Relaxed structures from a DFT study of Co(tmeda)Cl2 adsorbed on Co/Si-terminated CoSi(100) precovered with 2.6 N(CH3)2 per nm²

They can include metastable forms and reference structures, such as a clean host or a free molecule. Learned potentials proposed many of the starting structures, and made any amorphous part.

A slab (C14Cl2Co65H40N6Si64), relaxed in rev-vdW-DF2 with the first 64 atoms held:
191
Lattice="12.4992 0 0 0 12.4992 0 0 0 30" pbc="T T F"
Co 0 2.219 6
Co 6.25 2.219 6
Co 3.125 5.344 6
Co 9.374 5.344 6
Co 0 8.469 6
Co 6.25 8.469 6
Co 3.125 11.594 6
Co 9.374 11.594 6
Si 0.983 0 6.055
Si 7.232 0 6.055
Si 4.107 3.125 6.055
Si 10.357 3.125 6.055
Si 0.983 6.25 6.055
Si 7.232 6.25 6.055
Si 4.107 9.374 6.055
Si 10.357 9.374 6.055
Si 4.687 0.58 6.874
Si 10.937 0.58 6.874
Co 2.468 1.562 6.929
Co 8.718 1.562 6.929
Si 1.562 3.704 6.874
Si 7.812 3.704 6.874
Co 5.593 4.687 6.929
Co 11.842 4.687 6.929
Si 4.687 6.829 6.874
Si 10.937 6.829 6.874
Co 2.468 7.812 6.929
Co 8.718 7.812 6.929
Si 1.562 9.954 6.874
Si 7.812 9.954 6.874
Co 5.593 10.937 6.929
Co 11.842 10.937 6.929
Co 4.687 2.468 8.21
Co 10.937 2.468 8.21
Co 1.562 5.593 8.21
Co 7.812 5.593 8.21
Co 4.687 8.718 8.21
Co 10.937 8.718 8.21
Co 1.562 11.842 8.21
Co 7.812 11.842 8.21
Si 0.58 1.562 8.264
Si 6.829 1.562 8.264
Si 3.704 4.687 8.264
Si 9.954 4.687 8.264
Si 0.58 7.812 8.264
Si 6.829 7.812 8.264
Si 3.704 10.937 8.264
Si 9.954 10.937 8.264
Co 5.344 0 9.139
Co 11.594 0 9.139
Si 3.125 0.983 9.084
Si 9.374 0.983 9.084
Co 2.219 3.125 9.139
Co 8.469 3.125 9.139
Si 0 4.107 9.084
Si 6.25 4.107 9.084
Co 5.344 6.25 9.139
Co 11.594 6.25 9.139
Si 3.125 7.232 9.084
Si 9.374 7.232 9.084
Co 2.219 9.374 9.139
Co 8.469 9.374 9.139
Si 0 10.357 9.084
Si 6.25 10.357 9.084
Co 0.015 2.207 10.421
Co 6.261 2.221 10.423
Co 3.138 5.347 10.424
Co 9.383 5.337 10.422
Co 0.007 8.482 10.428
Co 6.262 8.465 10.414
Co 3.136 11.58 10.421
Co 9.39 11.595 10.433
Si 4.112 3.112 10.48
Si 10.361 3.127 10.472
Si 7.231 6.233 10.486
Si 0.988 6.254 10.49
Si 4.112 9.355 10.499
Si 10.356 9.388 10.492
Si 0.996 12.488 10.498
Si 7.226 12.487 10.474
Si 4.687 0.55 11.325
Si 10.965 0.569 11.303
Co 2.483 1.53 11.309
Co 8.709 1.554 11.293
Si 1.561 3.692 11.293
Si 7.826 3.676 11.33
Co 5.614 4.649 11.338
Co 11.857 4.657 11.3
Si 4.71 6.818 11.313
Si 10.927 6.816 11.291
Co 8.727 7.787 11.316
Si 7.81 9.917 11.335
Si 1.573 9.951 11.333
Co 5.606 10.905 11.31
Co 2.5 7.794 11.358
Co 11.861 10.944 11.358
Co 4.72 2.474 12.587
Co 10.968 2.48 12.576
Co 1.597 5.619 12.609
Co 7.823 5.567 12.598
Co 4.742 8.735 12.641
Co 10.96 8.737 12.608
Co 7.816 11.83 12.58
Si 3.704 4.679 12.736
Si 0.57 7.813 12.725
Co 1.637 11.888 12.651
Si 0.59 1.53 12.811
Si 6.822 1.51 12.821
Si 9.945 4.642 12.82
Si 6.839 7.757 12.774
Si 3.714 10.873 12.758
Si 9.958 10.878 12.826
Si 9.425 0.88 13.343
Co 2.209 3.072 13.395
Co 11.572 6.189 13.377
Co 8.484 2.967 13.524
Si 0.074 4.047 13.455
Co 5.323 6.184 13.465
Si 9.458 7.154 13.473
Co 8.476 9.243 13.505
Co 2.142 9.331 13.534
Si 0.081 10.347 13.516
Co 5.344 12.36 13.47
Co 11.54 12.442 13.548
Si 3.252 0.962 13.597
Si 6.321 4.01 13.578
Si 3.233 7.151 13.583
Si 6.33 10.295 13.629
N 4.238 0.341 15.108
N 5.675 4.901 15.104
N 2.523 7.962 15.106
N 7.384 9.792 15.119
H 0.657 6.952 15.2
H 5.339 2.124 15.347
H 3.753 4.001 15.269
H 8.145 11.765 15.31
H 6.452 7.929 15.432
H 3.063 11.101 15.371
H 1.497 2.564 15.526
H 7.592 5.702 15.501
H 4.363 8.899 15.523
Cl 11.286 0.4 15.817
Cl 8.878 2.574 15.812
C 5.032 1.255 15.939
C 4.494 4.529 15.892
H 9.657 5.109 15.924
H 11.398 5.433 15.873
C 1.399 7.413 15.871
C 7.982 10.87 15.925
C 6.706 5.353 16.049
C 6.996 8.693 16.004
C 3.728 11.758 15.952
C 3.521 8.455 16.065
H 1.246 0.925 16.183
H 5.94 0.743 16.3
H 4.02 5.439 16.3
H 8.954 10.546 16.334
H 4.569 11.16 16.346
H 0.905 8.218 16.445
H 7.895 8.23 16.449
C 1.443 1.967 16.456
Co 11.012 2.501 16.506
C 10.529 5.345 16.542
H 0.846 4.401 16.632
H 1.759 6.638 16.578
H 4.778 3.876 16.738
H 6.992 4.52 16.716
H 6.314 6.176 16.669
H 3.896 7.628 16.703
H 3.065 9.213 16.724
H 4.452 1.591 16.82
H 6.349 9.062 16.825
H 7.311 11.133 16.766
H 3.16 12.165 16.811
H 2.4 2.051 17.002
H 10.371 6.305 17.073
N 0.344 2.485 17.299
N 10.746 4.243 17.514
C 0.658 3.906 17.598
H 8.674 4.056 17.879
H 0.138 0.618 18.243
H 1.58 3.982 18.209
C 11.98 4.525 18.304
C 9.595 4.202 18.449
H 12.114 5.613 18.436
C 0.299 1.662 18.535
H 9.536 5.149 19.018
H 1.256 1.75 19.087
H 9.719 3.361 19.144
H 11.97 1.973 19.183
H 11.858 4.087 19.305

A slab (C14Cl2Co65H40N6Si64, net moment 2.2 μB), relaxed in rev-vdW-DF2 with the first 64 atoms held:
191
Lattice="12.4992 0 0 0 12.4992 0 0 0 30" pbc="T T F"
Co 0 2.219 6
Co 6.25 2.219 6
Co 3.125 5.344 6
Co 9.374 5.344 6
Co 0 8.469 6
Co 6.25 8.469 6
Co 3.125 11.594 6
Co 9.374 11.594 6
Si 0.983 0 6.055
Si 7.232 0 6.055
Si 4.107 3.125 6.055
Si 10.357 3.125 6.055
Si 0.983 6.25 6.055
Si 7.232 6.25 6.055
Si 4.107 9.374 6.055
Si 10.357 9.374 6.055
Si 4.687 0.58 6.874
Si 10.937 0.58 6.874
Co 2.468 1.562 6.929
Co 8.718 1.562 6.929
Si 1.562 3.704 6.874
Si 7.812 3.704 6.874
Co 5.593 4.687 6.929
Co 11.842 4.687 6.929
Si 4.687 6.829 6.874
Si 10.937 6.829 6.874
Co 2.468 7.812 6.929
Co 8.718 7.812 6.929
Si 1.562 9.954 6.874
Si 7.812 9.954 6.874
Co 5.593 10.937 6.929
Co 11.842 10.937 6.929
Co 4.687 2.468 8.21
Co 10.937 2.468 8.21
Co 1.562 5.593 8.21
Co 7.812 5.593 8.21
Co 4.687 8.718 8.21
Co 10.937 8.718 8.21
Co 1.562 11.842 8.21
Co 7.812 11.842 8.21
Si 0.58 1.562 8.264
Si 6.829 1.562 8.264
Si 3.704 4.687 8.264
Si 9.954 4.687 8.264
Si 0.58 7.812 8.264
Si 6.829 7.812 8.264
Si 3.704 10.937 8.264
Si 9.954 10.937 8.264
Co 5.344 0 9.139
Co 11.594 0 9.139
Si 3.125 0.983 9.084
Si 9.374 0.983 9.084
Co 2.219 3.125 9.139
Co 8.469 3.125 9.139
Si 0 4.107 9.084
Si 6.25 4.107 9.084
Co 5.344 6.25 9.139
Co 11.594 6.25 9.139
Si 3.125 7.232 9.084
Si 9.374 7.232 9.084
Co 2.219 9.374 9.139
Co 8.469 9.374 9.139
Si 0 10.357 9.084
Si 6.25 10.357 9.084
Co 0.015 2.216 10.438
Co 6.268 2.222 10.414
Co 9.382 5.34 10.436
Co 3.142 5.35 10.412
Co 0.014 8.473 10.415
Co 6.258 8.461 10.423
Co 3.127 11.581 10.427
Co 9.392 11.595 10.424
Si 4.117 3.122 10.481
Si 10.368 3.127 10.482
Si 0.983 6.244 10.495
Si 7.238 6.247 10.491
Si 4.104 9.367 10.484
Si 10.352 9.369 10.486
Si 0.981 12.491 10.495
Si 7.241 12.487 10.473
Si 4.685 0.568 11.285
Si 10.951 0.576 11.334
Co 2.492 1.527 11.293
Co 8.738 1.554 11.303
Si 1.578 3.692 11.293
Si 7.809 3.69 11.344
Co 5.613 4.672 11.308
Si 4.689 6.803 11.325
Si 10.947 6.8 11.309
Co 2.461 7.797 11.338
Si 1.585 9.936 11.323
Si 7.814 9.937 11.31
Co 5.6 10.908 11.298
Co 11.838 10.942 11.333
Co 11.879 4.65 11.356
Co 8.725 7.793 11.363
Co 4.764 2.5 12.606
Co 10.964 2.497 12.61
Co 1.628 5.601 12.611
Co 7.822 5.606 12.627
Co 4.698 8.711 12.588
Co 10.944 8.707 12.585
Co 1.609 11.844 12.64
Co 7.848 11.855 12.594
Si 6.857 1.529 12.72
Si 0.598 1.561 12.824
Si 3.743 4.661 12.751
Si 9.92 4.651 12.754
Si 0.561 7.747 12.797
Si 6.814 7.789 12.771
Si 9.955 10.913 12.813
Si 3.727 10.873 12.859
Si 3.214 0.937 13.423
Co 2.237 3.063 13.385
Si 0.029 10.232 13.392
Co 5.321 12.456 13.385
Si 9.432 0.938 13.464
Co 8.444 2.995 13.543
Co 5.351 6.154 13.498
Co 11.541 6.172 13.47
Co 2.196 9.254 13.527
Co 8.404 9.37 13.517
Si 6.299 10.33 13.469
Si 0.149 4.034 13.583
Si 6.296 4.066 13.616
Si 3.215 7.14 13.587
Si 9.459 7.151 13.596
Co 11.598 12.421 13.559
N 7.173 3.376 15.125
N 11.983 4.894 15.083
N 4.143 6.582 15.128
N 8.945 8.14 15.088
H 6.148 1.512 15.235
Co 0.999 11.411 15.153
H 10.237 3.716 15.303
H 3.252 4.656 15.341
H 10.951 8.819 15.305
H 1.245 6.025 15.37
H 7.065 7.25 15.404
H 8.151 5.199 15.528
H 4.922 8.524 15.48
H 4.09 12.193 15.668
Cl 11.764 0.258 15.783
Cl 1.587 9.234 15.758
C 6.621 2.252 15.899
C 10.966 4.259 15.922
C 3.759 5.423 15.949
C 10.036 8.712 15.9
H 2.602 1.522 16.026
C 0.441 5.578 15.964
C 4.575 7.65 16.048
C 7.838 7.784 15.974
C 7.672 4.38 16.075
H 9.747 9.708 16.275
H 4.661 4.971 16.395
H 7.398 8.696 16.412
H 7.429 1.754 16.461
H 10.445 5.029 16.516
H 12.426 6.385 16.515
H 3.795 10.618 16.45
H 5.854 2.616 16.61
H 11.435 3.531 16.611
C 3.738 11.705 16.589
H 6.842 4.787 16.684
H 0.871 4.866 16.697
H 5.388 7.28 16.692
H 3.731 7.952 16.692
H 8.402 3.917 16.758
H 3.086 5.736 16.766
H 8.19 7.134 16.799
H 10.249 8.052 16.763
N 2.339 12.097 16.867
C 2.294 1.071 16.982
H 1.275 1.412 17.196
H 4.4 12.008 17.426
H 2.981 1.417 17.781
H 2.24 10.411 18.1
C 2.007 11.48 18.188
H 10.521 11.961 18.192
H 0.183 0.134 18.406
N 12.136 10.629 18.362
H 10.071 10.26 18.476
H 0.928 8.975 18.623
H 11.697 8.605 18.665
C 10.792 11.046 18.737
C 0.594 11.668 18.735
H 2.721 11.904 18.924
C 12.452 9.344 18.967
H 10.702 11.242 19.832
H 0.674 11.728 19.849
H 12.465 9.394 20.082

A slab (C14Cl2Co65H40N6Si64, net moment 2.7 μB), relaxed in rev-vdW-DF2 with the first 64 atoms held:
191
Lattice="12.4992 0 0 0 12.4992 0 0 0 30" pbc="T T F"
Co 0 2.219 6
Co 6.25 2.219 6
Co 3.125 5.344 6
Co 9.374 5.344 6
Co 0 8.469 6
Co 6.25 8.469 6
Co 3.125 11.594 6
Co 9.374 11.594 6
Si 0.983 0 6.055
Si 7.232 0 6.055
Si 4.107 3.125 6.055
Si 10.357 3.125 6.055
Si 0.983 6.25 6.055
Si 7.232 6.25 6.055
Si 4.107 9.374 6.055
Si 10.357 9.374 6.055
Si 4.687 0.58 6.874
Si 10.937 0.58 6.874
Co 2.468 1.562 6.929
Co 8.718 1.562 6.929
Si 1.562 3.704 6.874
Si 7.812 3.704 6.874
Co 5.593 4.687 6.929
Co 11.842 4.687 6.929
Si 4.687 6.829 6.874
Si 10.937 6.829 6.874
Co 2.468 7.812 6.929
Co 8.718 7.812 6.929
Si 1.562 9.954 6.874
Si 7.812 9.954 6.874
Co 5.593 10.937 6.929
Co 11.842 10.937 6.929
Co 4.687 2.468 8.21
Co 10.937 2.468 8.21
Co 1.562 5.593 8.21
Co 7.812 5.593 8.21
Co 4.687 8.718 8.21
Co 10.937 8.718 8.21
Co 1.562 11.842 8.21
Co 7.812 11.842 8.21
Si 0.58 1.562 8.264
Si 6.829 1.562 8.264
Si 3.704 4.687 8.264
Si 9.954 4.687 8.264
Si 0.58 7.812 8.264
Si 6.829 7.812 8.264
Si 3.704 10.937 8.264
Si 9.954 10.937 8.264
Co 5.344 0 9.139
Co 11.594 0 9.139
Si 3.125 0.983 9.084
Si 9.374 0.983 9.084
Co 2.219 3.125 9.139
Co 8.469 3.125 9.139
Si 0 4.107 9.084
Si 6.25 4.107 9.084
Co 5.344 6.25 9.139
Co 11.594 6.25 9.139
Si 3.125 7.232 9.084
Si 9.374 7.232 9.084
Co 2.219 9.374 9.139
Co 8.469 9.374 9.139
Si 0 10.357 9.084
Si 6.25 10.357 9.084
Co 0.015 2.216 10.438
Co 6.268 2.222 10.414
Co 9.382 5.34 10.436
Co 3.142 5.35 10.412
Co 0.014 8.473 10.415
Co 6.258 8.461 10.423
Co 3.127 11.581 10.426
Co 9.393 11.595 10.424
Si 4.117 3.122 10.481
Si 10.368 3.127 10.482
Si 0.983 6.244 10.495
Si 7.238 6.247 10.491
Si 4.104 9.367 10.484
Si 10.352 9.369 10.486
Si 0.981 12.491 10.494
Si 7.241 12.487 10.473
Si 4.685 0.568 11.286
Si 10.951 0.576 11.334
Co 2.492 1.527 11.293
Co 8.738 1.554 11.303
Si 1.578 3.692 11.293
Si 7.809 3.689 11.344
Co 5.613 4.672 11.308
Si 4.689 6.803 11.325
Si 10.947 6.8 11.309
Co 2.461 7.797 11.338
Si 1.584 9.936 11.323
Si 7.814 9.937 11.309
Co 5.6 10.908 11.298
Co 11.838 10.943 11.333
Co 11.879 4.65 11.356
Co 8.725 7.793 11.363
Co 4.764 2.5 12.607
Co 10.964 2.497 12.611
Co 1.628 5.601 12.611
Co 7.822 5.606 12.627
Co 4.698 8.711 12.588
Co 10.944 8.707 12.585
Co 1.609 11.843 12.639
Co 7.849 11.855 12.594
Si 6.857 1.529 12.72
Si 0.598 1.561 12.824
Si 3.743 4.661 12.751
Si 9.92 4.651 12.754
Si 0.562 7.748 12.797
Si 6.814 7.789 12.771
Si 9.955 10.914 12.814
Si 3.728 10.873 12.859
Si 3.214 0.937 13.423
Co 2.238 3.063 13.385
Si 0.029 10.233 13.393
Co 5.322 12.456 13.385
Si 9.432 0.938 13.464
Co 8.445 2.995 13.543
Co 5.351 6.154 13.497
Co 11.541 6.172 13.47
Co 2.196 9.254 13.528
Co 8.404 9.37 13.516
Si 6.299 10.33 13.469
Si 0.149 4.034 13.584
Si 6.296 4.066 13.616
Si 3.215 7.14 13.587
Si 9.46 7.151 13.597
Co 11.598 12.422 13.559
N 7.174 3.376 15.125
N 11.983 4.895 15.083
N 4.143 6.581 15.128
N 8.946 8.142 15.087
H 6.154 1.51 15.233
Co 1.002 11.41 15.153
H 10.236 3.718 15.302
H 3.251 4.656 15.34
H 10.953 8.82 15.303
H 1.244 6.026 15.37
H 7.067 7.253 15.404
H 8.149 5.2 15.528
H 4.923 8.522 15.481
H 4.094 12.193 15.669
Cl 11.765 0.256 15.784
Cl 1.59 9.234 15.759
C 6.623 2.252 15.898
C 10.964 4.262 15.921
C 3.758 5.422 15.948
C 10.038 8.714 15.899
H 2.605 1.522 16.027
C 0.44 5.579 15.965
C 4.576 7.647 16.048
C 7.839 7.786 15.974
C 7.671 4.38 16.076
H 9.75 9.71 16.273
H 4.66 4.968 16.394
H 7.4 8.699 16.412
H 7.431 1.755 16.463
H 10.442 5.034 16.513
H 12.424 6.387 16.514
H 3.8 10.618 16.453
H 5.854 2.613 16.608
H 11.431 3.535 16.613
C 3.742 11.705 16.591
H 6.84 4.786 16.685
H 0.869 4.868 16.698
H 5.39 7.278 16.691
H 3.734 7.949 16.694
H 8.401 3.919 16.759
H 3.085 5.735 16.766
H 8.192 7.137 16.799
H 10.251 8.053 16.762
N 2.343 12.097 16.869
C 2.297 1.071 16.983
H 1.278 1.411 17.197
H 4.404 12.009 17.427
H 2.983 1.418 17.782
H 2.246 10.411 18.102
C 2.012 11.48 18.189
H 10.522 11.939 18.189
H 0.181 0.126 18.397
N 12.146 10.619 18.367
H 10.084 10.236 18.484
H 0.947 8.973 18.637
H 11.718 8.594 18.682
C 10.8 11.03 18.74
C 0.597 11.665 18.733
H 2.724 11.906 18.926
C 12.469 9.339 18.98
H 10.709 11.232 19.834
H 0.675 11.733 19.847
H 12.482 9.396 20.094

A slab (C14Cl2Co65H40N6Si64, net moment 1.5 μB), relaxed in rev-vdW-DF2 with the first 64 atoms held:
191
Lattice="12.4992 0 0 0 12.4992 0 0 0 30" pbc="T T F"
Co 0 2.219 6
Co 6.25 2.219 6
Co 3.125 5.344 6
Co 9.374 5.344 6
Co 0 8.469 6
Co 6.25 8.469 6
Co 3.125 11.594 6
Co 9.374 11.594 6
Si 0.983 0 6.055
Si 7.232 0 6.055
Si 4.107 3.125 6.055
Si 10.357 3.125 6.055
Si 0.983 6.25 6.055
Si 7.232 6.25 6.055
Si 4.107 9.374 6.055
Si 10.357 9.374 6.055
Si 4.687 0.58 6.874
Si 10.937 0.58 6.874
Co 2.468 1.562 6.929
Co 8.718 1.562 6.929
Si 1.562 3.704 6.874
Si 7.812 3.704 6.874
Co 5.593 4.687 6.929
Co 11.842 4.687 6.929
Si 4.687 6.829 6.874
Si 10.937 6.829 6.874
Co 2.468 7.812 6.929
Co 8.718 7.812 6.929
Si 1.562 9.954 6.874
Si 7.812 9.954 6.874
Co 5.593 10.937 6.929
Co 11.842 10.937 6.929
Co 4.687 2.468 8.21
Co 10.937 2.468 8.21
Co 1.562 5.593 8.21
Co 7.812 5.593 8.21
Co 4.687 8.718 8.21
Co 10.937 8.718 8.21
Co 1.562 11.842 8.21
Co 7.812 11.842 8.21
Si 0.58 1.562 8.264
Si 6.829 1.562 8.264
Si 3.704 4.687 8.264
Si 9.954 4.687 8.264
Si 0.58 7.812 8.264
Si 6.829 7.812 8.264
Si 3.704 10.937 8.264
Si 9.954 10.937 8.264
Co 5.344 0 9.139
Co 11.594 0 9.139
Si 3.125 0.983 9.084
Si 9.374 0.983 9.084
Co 2.219 3.125 9.139
Co 8.469 3.125 9.139
Si 0 4.107 9.084
Si 6.25 4.107 9.084
Co 5.344 6.25 9.139
Co 11.594 6.25 9.139
Si 3.125 7.232 9.084
Si 9.374 7.232 9.084
Co 2.219 9.374 9.139
Co 8.469 9.374 9.139
Si 0 10.357 9.084
Si 6.25 10.357 9.084
Co 0.019 2.207 10.436
Co 6.259 2.218 10.423
Co 3.135 5.347 10.423
Co 9.385 5.338 10.421
Co 0.006 8.478 10.424
Co 6.266 8.47 10.412
Co 3.149 11.583 10.408
Co 9.383 11.594 10.429
Si 4.112 3.115 10.482
Si 10.36 3.13 10.481
Si 7.23 6.236 10.481
Si 0.988 6.251 10.488
Si 4.117 9.357 10.496
Si 10.353 9.387 10.492
Si 1 12.484 10.48
Si 7.229 12.489 10.478
Si 4.682 0.551 11.336
Si 10.953 0.562 11.301
Co 2.488 1.534 11.299
Co 8.716 1.548 11.309
Si 1.559 3.693 11.321
Si 7.822 3.675 11.331
Co 5.604 4.653 11.336
Co 11.854 4.662 11.312
Si 4.708 6.818 11.313
Si 10.922 6.823 11.288
Co 8.723 7.794 11.309
Si 1.583 9.941 11.309
Si 7.809 9.926 11.341
Co 5.609 10.913 11.312
Co 11.857 10.943 11.344
Co 2.501 7.79 11.352
Co 10.945 2.442 12.585
Co 4.711 2.477 12.594
Co 1.601 5.632 12.613
Co 7.824 5.578 12.582
Co 4.748 8.738 12.63
Co 10.96 8.751 12.61
Co 7.822 11.844 12.592
Co 1.65 11.861 12.606
Si 0.576 7.812 12.729
Si 0.646 1.491 12.764
Si 6.802 1.507 12.791
Si 9.936 4.634 12.831
Si 3.699 4.677 12.755
Si 6.846 7.768 12.777
Si 3.73 10.881 12.76
Si 9.964 10.896 12.832
Si 9.426 0.895 13.413
Co 2.198 3.081 13.448
Co 11.55 6.226 13.376
Co 8.441 2.975 13.518
Si 0.061 4.146 13.493
Co 5.336 6.195 13.46
Si 9.443 7.162 13.467
Co 2.165 9.337 13.51
Co 8.478 9.256 13.505
Si 0.097 10.32 13.471
Co 5.322 12.369 13.502
Co 11.581 12.433 13.533
Si 3.202 0.991 13.611
Si 6.315 4.029 13.579
Si 3.24 7.154 13.588
Si 6.326 10.309 13.636
Co 12.348 2.3 14.747
N 4.138 0.347 15.101
N 5.755 4.925 15.11
N 2.57 8.02 15.092
N 7.373 9.793 15.116
H 0.708 7.019 15.235
H 3.824 4.059 15.316
H 2.94 11.114 15.337
H 8.104 11.779 15.337
H 5.27 2.111 15.37
H 6.433 7.927 15.412
H 7.716 5.678 15.475
H 4.409 8.979 15.486
Cl 11.864 0.259 15.731
Cl 8.493 2.331 15.727
H 11.666 5.209 15.826
C 4.585 4.575 15.923
C 1.43 7.543 15.88
C 7.952 10.873 15.938
C 3.514 11.826 15.948
C 4.845 1.299 15.969
H 1.443 4.646 15.976
C 6.832 5.342 16.032
C 3.585 8.513 16.036
C 6.99 8.679 15.988
H 10.411 3.982 16.074
H 11.189 7.246 16.22
H 4.136 5.493 16.342
H 7.888 8.199 16.407
H 0.925 8.399 16.359
H 8.926 10.558 16.351
H 5.672 0.788 16.49
C 11.299 4.444 16.531
H 4.292 11.284 16.512
N 12.365 3.391 16.62
H 4.152 1.716 16.725
H 7.128 4.495 16.675
H 6.471 6.164 16.671
H 1.768 6.845 16.669
H 3.981 7.682 16.652
H 3.131 9.252 16.714
H 2.817 12.301 16.666
H 4.878 3.919 16.762
C 1.203 3.987 16.821
H 6.357 9.039 16.822
H 7.272 11.117 16.776
H 1.949 3.179 16.855
H 10.001 8.251 17.05
C 10.701 7.414 17.189
N 9.977 6.227 17.618
H 11.076 2.074 17.67
H 0.311 1.67 17.767
C 12.085 2.492 17.767
H 1.254 4.558 17.768
C 10.871 5.093 17.853
H 11.472 7.728 17.933
H 10.312 4.354 18.447
H 11.75 5.408 18.466
H 8.494 7.344 18.598
H 12.175 3.042 18.719
C 9.181 6.511 18.804
H 8.583 5.628 19.073
H 9.806 6.793 19.683

A slab (C14Cl2Co65H40N6Si64, net moment 0.9 μB), relaxed in rev-vdW-DF2 with the first 64 atoms held:
191
Lattice="12.4992 0 0 0 12.4992 0 0 0 30" pbc="T T F"
Co 0 2.219 6
Co 6.25 2.219 6
Co 3.125 5.344 6
Co 9.374 5.344 6
Co 0 8.469 6
Co 6.25 8.469 6
Co 3.125 11.594 6
Co 9.374 11.594 6
Si 0.983 0 6.055
Si 7.232 0 6.055
Si 4.107 3.125 6.055
Si 10.357 3.125 6.055
Si 0.983 6.25 6.055
Si 7.232 6.25 6.055
Si 4.107 9.374 6.055
Si 10.357 9.374 6.055
Si 4.687 0.58 6.874
Si 10.937 0.58 6.874
Co 2.468 1.562 6.929
Co 8.718 1.562 6.929
Si 1.562 3.704 6.874
Si 7.812 3.704 6.874
Co 5.593 4.687 6.929
Co 11.842 4.687 6.929
Si 4.687 6.829 6.874
Si 10.937 6.829 6.874
Co 2.468 7.812 6.929
Co 8.718 7.812 6.929
Si 1.562 9.954 6.874
Si 7.812 9.954 6.874
Co 5.593 10.937 6.929
Co 11.842 10.937 6.929
Co 4.687 2.468 8.21
Co 10.937 2.468 8.21
Co 1.562 5.593 8.21
Co 7.812 5.593 8.21
Co 4.687 8.718 8.21
Co 10.937 8.718 8.21
Co 1.562 11.842 8.21
Co 7.812 11.842 8.21
Si 0.58 1.562 8.264
Si 6.829 1.562 8.264
Si 3.704 4.687 8.264
Si 9.954 4.687 8.264
Si 0.58 7.812 8.264
Si 6.829 7.812 8.264
Si 3.704 10.937 8.264
Si 9.954 10.937 8.264
Co 5.344 0 9.139
Co 11.594 0 9.139
Si 3.125 0.983 9.084
Si 9.374 0.983 9.084
Co 2.219 3.125 9.139
Co 8.469 3.125 9.139
Si 0 4.107 9.084
Si 6.25 4.107 9.084
Co 5.344 6.25 9.139
Co 11.594 6.25 9.139
Si 3.125 7.232 9.084
Si 9.374 7.232 9.084
Co 2.219 9.374 9.139
Co 8.469 9.374 9.139
Si 0 10.357 9.084
Si 6.25 10.357 9.084
Co 0.015 2.215 10.42
Co 6.256 2.217 10.424
Co 3.132 5.341 10.425
Co 9.388 5.34 10.418
Co 0.005 8.467 10.426
Co 6.264 8.465 10.417
Co 3.139 11.591 10.417
Co 9.382 11.591 10.426
Si 4.111 3.122 10.489
Si 10.356 3.115 10.491
Si 0.986 6.245 10.488
Si 7.231 6.24 10.492
Si 4.106 9.365 10.49
Si 10.36 9.371 10.492
Si 0.982 12.491 10.491
Si 7.236 12.494 10.488
Si 4.681 0.571 11.301
Si 10.961 0.558 11.31
Co 2.481 1.537 11.311
Co 8.744 1.529 11.345
Si 1.556 3.695 11.306
Si 7.834 3.681 11.309
Co 5.617 4.655 11.347
Co 11.853 4.66 11.308
Si 4.71 6.806 11.308
Si 10.928 6.822 11.301
Co 2.493 7.779 11.343
Co 8.731 7.783 11.31
Si 1.585 9.933 11.307
Si 7.806 9.944 11.303
Co 5.606 10.908 11.308
Co 11.868 10.905 11.346
Co 4.729 2.51 12.618
Co 10.968 2.465 12.597
Co 1.602 5.635 12.618
Co 7.843 5.583 12.594
Co 4.719 8.709 12.59
Co 10.979 8.761 12.627
Co 1.595 11.838 12.592
Co 7.852 11.881 12.617
Si 6.822 1.558 12.73
Si 3.698 4.681 12.738
Si 0.575 7.809 12.73
Si 9.949 10.93 12.739
Si 0.588 1.523 12.836
Si 9.963 4.645 12.837
Si 6.839 7.769 12.836
Si 3.717 10.897 12.833
Co 2.194 3.071 13.412
Co 11.569 6.199 13.399
Co 8.444 9.321 13.405
Co 5.322 12.446 13.4
Si 3.218 0.941 13.455
Co 8.437 3.067 13.481
Si 0.088 4.071 13.46
Co 5.316 6.195 13.482
Si 9.463 7.191 13.459
Co 2.196 9.321 13.474
Si 6.339 10.313 13.457
Co 11.568 12.441 13.479
Si 9.488 0.91 13.6
Si 6.362 4.042 13.615
Si 3.24 7.163 13.606
Si 0.12 10.298 13.614
N 8.818 1.78 15.093
N 5.703 4.923 15.102
N 2.586 8.059 15.093
N 11.976 11.189 15.116
H 0.732 7.042 15.228
H 6.943 0.791 15.27
H 3.81 3.956 15.282
H 10.104 10.2 15.309
H 10.725 2.653 15.436
H 7.609 5.79 15.441
H 1.391 12.049 15.428
H 4.506 8.883 15.45
C 7.708 1.265 15.905
C 4.584 4.416 15.914
C 1.447 7.577 15.873
C 10.869 10.685 15.934
C 9.821 2.371 15.993
C 6.714 5.501 16.007
C 3.597 8.623 16.008
C 0.494 11.783 16.003
H 11.423 5.236 16.343
H 0.925 8.434 16.341
H 0.097 0.198 16.477
H 7.238 2.091 16.467
H 9.396 3.272 16.466
H 4.125 5.234 16.49
H 6.298 6.394 16.505
H 3.201 9.54 16.48
H 10.4 11.516 16.491
H 8.074 0.507 16.624
H 4.938 3.651 16.63
H 1.778 6.87 16.664
H 11.239 9.939 16.667
H 10.102 1.653 16.789
H 6.994 4.766 16.787
H 11.351 6.958 16.811
H 3.849 7.891 16.799
H 0.778 11.066 16.799
H 9.895 5.934 17.002
Cl 1.075 3.926 17.064
C 10.999 5.949 17.062
H 11.226 3.516 18.071
N 11.44 5.577 18.437
H 12.004 8.246 18.499
H 1.744 8.551 18.464
Co 0.958 5.527 18.574
H 9.756 4.308 18.763
C 10.861 4.258 18.787
H 9.947 6.961 19.111
Cl 3.037 5.252 19.175
C 10.948 6.598 19.405
C 11.947 7.726 19.468
C 1.811 8.216 19.505
H 2.805 7.794 19.683
H 11.196 3.974 19.793
N 0.794 7.163 19.751
H 11.665 8.474 20.233
H 1.631 9.075 20.177
H 10.846 6.116 20.387
C 0.903 6.749 21.174
H 1.914 6.361 21.338
H 0.187 5.95 21.399
H 0.711 7.613 21.837
